DFT results

[r²SCAN on HSE06 geometries] wurtzite AlN [P63mc], Cl on N's site, charge -1, spin 1/2, about Cs symmetry, nucleus: Al with 3 N at 1.88 to 1.97 Å and 1 Cl at 2.36 Å, 2.94 Å from the atom with the most spin, mean of 2 alike (remark: the isotropic part lacks core polarization): ²⁷Al isotropic hyperfine coupling constant = 199 MHz, axial part b of the aluminum-27 hyperfine interaction (A∥ = A_iso + 2b) = 17.8 MHz